Computed values

Nb4C3Bi2(0001) surface (space group P-3m1) by r2SCAN+rVV10 → surface energy σ 0.22 J/m^2
Ti2GaAl (space group P4/mmm), (221) surface by DFT (r2SCAN) → surface energy σ 2.00 J/m^2
LiCu2NbS4 (space group P31), (11-21) surface by DFT (r2SCAN) (remark: may be polar) → surface energy σ 0.52 J/m^2
CaCoAlO4 (calcium cobalt aluminum oxide) (space group Pnma), (201) facet, spin-paired calculation by DFT (r2SCAN) → surface energy σ 1.93 J/m^2
InCuIr2Hf3Sb2(051) surface (space group Imm2) by DFT (r2SCAN) (remark: may be polar) → surface energy σ 1.80 J/m^2
LiInI2 (lithium indium iodide) (space group I-42d), (301) facet by r2SCAN+rVV10 (remark: perhaps lowered by a distortion) → surface energy σ 0.21 J/m^2
Mn2SnO6 (manganese tin oxide) (space group P42/mnm), (110) facet by DFT (r2SCAN) → surface energy σ 1.15 J/m^2
CaAu (space group Pnma), (101) surface by DFT (r2SCAN) → surface energy σ 0.76 J/m^2
Nd2Ru5B4 (neodymium ruthenium boride) (space group Fmmm), (010) facet by DFT (r2SCAN) → surface energy σ 1.78 J/m^2
Y2ON (space group R-3m), (0001) surface by DFT (r2SCAN) → surface energy σ 1.38 J/m^2
NaYSiO4 (space group Pnma), (010) surface by DFT (r2SCAN) (remark: may be polar) → surface energy σ 1.38 J/m^2
Mg2InVN4 (magnesium indium vanadium nitride) (space group I-42m), (112) facet by r2SCAN+rVV10 → surface energy σ 2.17 J/m^2
SrBAsO5 (space group P31), (11-20) surface by DFT (r2SCAN) → surface energy σ 0.64 J/m^2
Ba3Rh2O9 (barium rhodium oxide) (space group R-3c), (01-12) facet by DFT (r2SCAN) → surface energy σ 0.51 J/m^2
LiMnPd14S16 (space group Cm), (10-1) surface by DFT (r2SCAN) → surface energy σ 0.88 J/m^2
Na2Co5O10 (sodium cobalt oxide) (space group P1), (010) facet by r2SCAN+U+rVV10 → surface energy σ 0.64 J/m^2